Calculated properties

| Compound | Space group | Case | Functional | Result |
|---|---|---|---|---|
| Hf2VTe6 | C2/m | - | BEEF-vdW | magnetic moment 0.2 μB per atom |
| MoWIr6Ge8 | R3 | P = 16 GPa | HSE06 hybrid DFT | density of states within about 0.4 eV of the Fermi level 0.365 states/eV per atom |